With anisotropic Eliashberg theory in PBEsol, we obtain for ZrCu4Ag (space group F-43m) a Tc obtained by solving the anisotropic Eliashberg equations of 1.1 K.
With anisotropic Eliashberg theory in PBEsol, we obtain for Sc₂InC (space group R3̄m) a Tc obtained by solving the anisotropic Eliashberg equations of 0.0 K.
With anisotropic Eliashberg theory in PBEsol, we obtain for antiperovskite La3AlN (space group Pm-3m) a Tc obtained by solving the anisotropic Eliashberg equations of 0.3 K.
Calculations on SrIrP (space group P213) with anisotropic Eliashberg theory in PBEsol yield a Tc obtained by solving the anisotropic Eliashberg equations of 0.0 K.
Calculations on LaPd₂SiP (space group I4mm) with anisotropic Eliashberg theory in PBEsol yield a Tc obtained by solving the anisotropic Eliashberg equations of 0.2 K.
With anisotropic Eliashberg theory in PBEsol, we obtain for SrAgH₃ (space group Pm3̄m) a Tc obtained by solving the anisotropic Eliashberg equations of 0.0 K.
With anisotropic Eliashberg theory in PBEsol, we obtain for Mo2CH (space group I41/amd) a Tc obtained by solving the anisotropic Eliashberg equations of 11.2 K.
Calculations on Li₃Zn (space group Fm3̄m) with anisotropic Eliashberg theory in PBEsol yield a Tc obtained by solving the anisotropic Eliashberg equations of 3.6 K.
With anisotropic Eliashberg theory in PBEsol, we obtain for Li2Rh (space group P6/mmm) a Tc obtained by solving the anisotropic Eliashberg equations of 0.0 K.
With anisotropic Eliashberg theory in PBEsol, we obtain for La₂IrIn₈ (space group P4/mmm) a Tc obtained by solving the anisotropic Eliashberg equations of 0.0 K.
With anisotropic Eliashberg theory in PBEsol, we obtain for BiTa₂S₄ (space group R3̄m) a Tc obtained by solving the anisotropic Eliashberg equations of 4.3 K.
With anisotropic Eliashberg theory in PBEsol, we obtain for ZrBeB (space group Immm) a Tc obtained by solving the anisotropic Eliashberg equations of 0.6 K.